bare Ir(111), band of the umbrella of CH3 bonded to N (mixed with the antisymmetric deformation of CH3 bonded to N; 7 modes per cell) at the reacting site after the step Ti(NMe2)4 → Ti(NMe2)3* + NMe2*, 1.0 nm² cell | r2SCAN+rVV10 (remark: such values missed their lab check in r2SCAN+rVV10; the product may have lower forms) | minimum harmonic wavenumber among the band's modes 1398 cm-1 | max. harmonic freq. in the band 1441 cm-1
amorphous SiO2 with 4.1 OH per nm², band of the antisymmetric deformation of CH3 bonded to C (mixed with the scissor of CH2 bonded to C and N; 5 modes per cell) at the reacting site after the step O-H* + SiMe3(NEt2) → O-SiMe2(NEt2)* + CH4, 1.5 nm² cell | r2SCAN+rVV10 (remark: such values missed their lab check in r2SCAN+rVV10; one small patch, and a learned potential made the glass; the product may have lower forms) | minimum harmonic wavenumber among the band's modes 1467 cm-1 | max. harmonic freq. in the band 1499 cm-1
β-Si₃N₄(0001) surface terminated with 6.0 OH and 6.0 NH per nm², band of the umbrella of CH3 bonded to N (mixed with the antisymmetric deformation of CH3 bonded to N; 6 modes per cell) at the reacting site after the step O-H* + Hf(NMe2)4 → O-Hf(NMe2)3* + HNMe2, 1.5 nm² supercell | r2SCAN+rVV10 (remark: such values missed their lab check in r2SCAN+rVV10; the product may have lower forms) | minimum harmonic wavenumber among the band's modes 1418 cm-1 | max. harmonic freq. in the band 1457 cm-1
Si(100)-2×1 saturated with one OH and one H per dimer (OH groups aligned on one side of the row), band of the N-C stretch of CH2 bonded to C and N (mixed with the N-C stretch of CH3 bonded to N; the higher in wavenumber of 2 such; 2 modes per cell) at the reacting site after the step O-H* + Hf(NEtMe)4 → O-Hf(NEtMe)3* + HNEtMe, 1.2 nm² supercell | r2SCAN+rVV10 (remark: the product may have lower forms) | minimum harmonic wavenumber among the band's modes 1159 cm-1 | max. harmonic freq. in the band 1174 cm-1
bare (0001)-oriented Ru, band of the antisymmetric C-H stretch of CH3 bonded to Si (3 modes per cell) at the reacting site after the step SiMe3* → SiMe2* + Me* (earlier: SiMe3(NMe2) dissociates at its bond to NMe2), 1.0 nm² supercell | r2SCAN+rVV10 (remark: such values missed their lab check in r2SCAN+rVV10; the product may have lower forms) | minimum harmonic wavenumber among the band's modes 3079 cm-1 | max. harmonic freq. in the band 3117 cm-1
surface-hydroxylated α-Al₂O₃(0001) with bridge-bonded OH at an areal density of 15.3 nm⁻², band of the bend of OH bonded to two Al and Hf (the lower in wavenumber of 2 such; 2 modes per cell) at the reacting site before the step O-H* + O-Hf(OH)3* → (O)2Hf(OH)2* + H2O (earlier: HfCl4 binds at O-H and loses Cl as HCl, then H2O replaces the grafted group's Cl with OH, releasing HCl (three times)), 1.4 nm² supercell | r2SCAN+rVV10 (remark: such values missed their lab check in r2SCAN+rVV10; less sure, as it couples to atoms that were held) | minimum harmonic wavenumber among the band's modes 860 cm-1 | max. harmonic freq. in the band 869 cm-1 | ω_harm for an E-field along the surface normal 860 cm-1 | ν̃_harm for in-plane polarised light 866 cm-1
bare (111)-oriented Rh, band of the antisymmetric C-H stretch of CH3 bonded to In (4 modes per cell) at the reacting site after the step InMe3 → InMe2* + Me*, 1.0 nm² supercell | r2SCAN+rVV10 (remark: such values missed their lab check in r2SCAN+rVV10; the product may have lower forms) | minimum harmonic wavenumber among the band's modes 3110 cm-1 | max. harmonic freq. in the band 3125 cm-1
OH-terminated amorphous InGaZnO₄ (6.9 OH nm⁻²), band of the antisymmetric C-H stretch of CH3 bonded to C (4 modes per cell) at the reacting site before the step O-H* + O-SiH2(NEt2)* → (O)2SiH2* + HNEt2 (earlier: SiH2(NEt2)2 binds at O-H and loses NEt2 as HNEt2), 1.2 nm² supercell | r2SCAN+rVV10 (remark: such values missed their lab check in r2SCAN+rVV10; one small patch, and a learned potential made the glass) | minimum harmonic wavenumber among the band's modes 3089 cm-1 | max. harmonic freq. in the band 3111 cm-1